Computed values

thermal ALD of Ru on Ru(10-11) from Ru(PhEt)(chd), then CH3OH, doses: 10 Pa for 2 s then 100 Pa for 10 s, with 5 s purges, PhEt: ethylbenzene, chd: 1,3-cyclohexadiene by a mean-field microkinetic model on r2SCAN+rVV10//rev-vdW-DF2 (worse than guessing on published processes) (remark: this model missed its lab check; the model has no sink for the precursor's carbon, so any that stays limits growth; no growth of Ru, with solid C favoured; that may be false, as this functional puts deposition too far uphill) → net Ru gain per ALD cycle at a substrate temperature of 100 °C 0.0088 atoms/nm², net Ru gain per ALD cycle at a substrate temperature of 200 °C 0.00 atoms/nm², net Ru gain per ALD cycle at a substrate temperature of 300 °C 0.00 atoms/nm², net Ru gain per ALD cycle at a substrate temperature of 400 °C 0.00 atoms/nm²